Calculated properties

[DFT-r2SCAN] Co3CuAl4 intermetallic (P2/m), Pt_Cu center, 1 out of 4: DOS within ~0.4 eV of E_F = 0.480 states/eV per atom
[TASK] Ti6IrGe2 (titanium iridium germanide) (P-62m), neutral Ge_Ti center (14-fold site), 27 atoms/cell: DOS within ~0.4 eV of E_F = 0.803 states/eV per atom
[HSEsol] Pt2ZrSe5Te (Cm): theoretical band-gap energy = 0.95 eV
[DFT-HSE06] (010)-oriented ordered K0.6Na0.4I surface (Immm), film 10.3 angstroms in thickness: theoretical band-gap energy = 4.79 eV
[DFT-PBEsol] Hf2Ta3VC6 (hafnium tantalum vanadium carbide) (C2/m), (100) slab, film 9.4 angstroms in thickness: workfunction = 3.72 eV
[SOGGA] WTaS3Se (P1), Bi_Se center (next to 2 Ta and 1 W), 1 out of 4: DOS within ~0.4 eV of E_F = 0.387 states/eV per atom
[r2SCAN+D3(BJ)-ATM] RbICl (P-1): formation energy = -1.64 eV/atom
[DFT-HSE06] Pd8CuIn2 (C2/m), (100) surface, 20.0 Å film: workfunction = 4.28 eV
[DFT-PBEsol] LiHSe (Cc), neutral Li vacancy, 72-atom cell: mean outward displacement of first-shell atoms from the defect site = -0.180 angstrom, maximum host-atom displacement = 1.236 angstrom
[DFT (LDA)] MoVS4 (molybdenum vanadium sulfide) (Cm), atomically thin sheet, N = 2 layers: workfunction = 6.28 eV
[DFT-HSE06] RbK2I3 (P-3m1), (11-20) surface, 12.6 Å film: surface energy per unit area = 0.17 J/m^2
[DFT-HSE06] Sc3Hf2NbN6 (C2/m): DOS within ~0.4 eV of E_F = 0.255 states/eV per atom
[DFT-HSE06] (11-20)-oriented zinc germanium dinitride surface (R3m), film 4.8 angstroms in thickness: theoretical minimum vertical band gap = 1.793 eV [experiment: bulk ZnGeN2 (orthorhombic, Pna21): band gap = 3.3 eV (direct)]
[r2SCAN-L] CaLa2Ag2Al7 intermetallic (R3m) (remark: doubtful: it includes the strain energy of another functional's geometry): alloy formation enthalpy from the R-3m parent compounds Ca3Ag2Al7 and La3Ag2Al7 = 3.479 meV/atom
[OFR2] Mo3Ti3Ge2Si (P31m), neutral V_Ge center, 27 atoms/cell: DOS within ~0.4 eV of E_F = 0.721 states/eV per atom
[DFT-r2SCAN] Pd2PtZn2O8 (palladium platinum zinc oxide) (C2/m): mean atomic volume = 11.4 Å³/atom
[DFT-r2SCAN] arsenic(III) selenide (C2/m), Pd_As center (6-fold site), 1 out of 12 (remark: doubtful: it includes the strain energy of another functional's geometry): substitutional energy = -0.11 eV
[GFN1-xTB (tight binding)] ordered W0.25Mo0.75S1.5Se0.5 (Imm2), neutral V_S center (site 2 of 3), 24 atoms/cell (remark: doubtful: it relaxed to a cell whose proportions differ from the given one's by over 8%): theoretical width of the largest electronic gap close to E_F = 0.414 eV, theoretical energy gap between occupied and unoccupied states = 0.414 eV
[DFT-r2SCAN] Ca2SnSe4 (calcium tin selenide) (Pbam), (010) slab, film 11.7 angstroms in thickness: IP = 5.38 eV
[MACE-MPA-0 (machine-learned potential)] MgAg2Cu intermetallic (Fm-3m): mean atomic volume = 16.5 Å³/atom
[rSCAN] iron monosilicide (Pm-3m), Ge_Fe center, 1 out of 16: DOS within ~0.4 eV of E_F = 0.571 states/eV per atom
[DFT-r2SCAN] Pb3S2Te (C2/c): lattice constant a = 7.516 angstrom, lattice parameter b = 13.22 angstrom, lattice constant c = 7.581 angstrom
[optB88-vdW] Sr3Pd2As3 (strontium palladium arsenide) (P21/m), neutral As_Pd center, 32 atoms per supercell, pure elements as reference (remark: doubtful: it includes the strain energy of another functional's geometry): ΔE_f = 1.10 eV
[DFT (LDA)] ZrAg2In intermetallic (Fm-3m), (110) slab, film 4.7 angstroms in thickness: DOS within ~0.2 eV of E_F = 0.820 states/eV per atom
[HSE06+D3] Ca2PbI6 (P-31m): theoretical minimum vertical band gap = 4.111 eV, hole effective mass (harmonic mean over directions) = 2.122 m0
[r2SCAN+D3(BJ)] HfSeTe (C2/m), neutral V_Te center, 36 atoms/cell: DOS within ~0.4 eV of E_F = 0.317 states/eV per atom
[DFT-HSE06] Au13Ag3 intermetallic (Amm2), neutral V_Ag center (next to 2 Ag and 10 Au), Au-rich environment, 32 atoms per supercell (remark: doubtful: it includes the strain energy of another functional's geometry): ΔE_f = 0.58 eV
[vdW-DF-C09] Al2Ga2NP3 (P1), neutral Ga_P center (site 3 of 3), 32 atoms/cell: theoretical energy gap between occupied and unoccupied states = 0.000 eV
[vdW-DF2] enargite-type copper selenophosphate, Pd_Cu center (site 1 of 2), 1 out of 12 (remark: doubtful: it includes the strain energy of another functional's geometry): substitutional energy = 0.60 eV
[PET-OMAD-S (machine-learned potential)] ordered CsI1.5Br0.5 (Cm): K_0 = 8 GPa
[DFT-r2SCAN] Sc2La2Ge2N (I4/mmm): DOS within ~0.2 eV of E_F = 0.823 states/eV per atom
[DFT-HSE06] Ti2ZnSn (I4/mmm), (100) surface, 4.0 Å film: workfunction = 4.02 eV